Formula, Case, Theory, Remark, Minimum Sb–Sb distance within the cluster [Å], Nearest-neighbour distance to surface O [Å], qB(cluster) [e], Σm_Hirshfeld over the cluster atoms (spin only) [μB], "Cluster–support adhesion energy, E_adh (gas-phase cluster fixed in the adsorbed geometry as reference, positive for binding) [eV]"
"a 5-atom Sb cluster on TiN(111), with a full layer of O in the places of the next N", lowest flat-lying form, r2SCAN+rVV10, an idealized termination; the flat form isn't level, 2.69, 2.07, 1.68, 0.2, 1.37